DFT results

formula  system  theory  remark  result
Si(111) with a monolayer of hydrogen (one H bound to each top Si)  reaction Si-H* + ZrCl4 → Si-ZrCl3* + HCl (ligand exchange on a hydrogen-ended surface), calculated in a cell of 1.15 square nanometers  HSE06-D3(BJ)//r2SCAN+rVV10  not checked against measurements  ΔE_ads of the pre-reaction complex (negative when bound) -0.59 eV; reaction energy from separated reactants to separated products 1.08 eV; ΔE (separated reactants → adsorbed products, before desorption) 0.95 eV; ΔE_des (gaseous product) 0.13 eV
SiO2(101) surface (α-cristobalite) bearing 4.9 OH/nm² as single silanols  reaction O-SiMe3* + Hf(NEtMe)4 → O-Hf(NEtMe)3* + SiMe3(NEtMe) (inhibitor's displacement; following O-H* + SiMe3(NMe2) → O-SiMe3* + HNMe2; the grafted Si is bonded to one O of the surface), cell cross-section 1.63 nm² parallel to the surface  RPBE//r2SCAN+rVV10  not checked against measurements  adsorption energy of the reactant before it reacts (negative values mean binding) 0.75 eV; overall reaction energy at the best site found, separated reactants to separated products -0.01 eV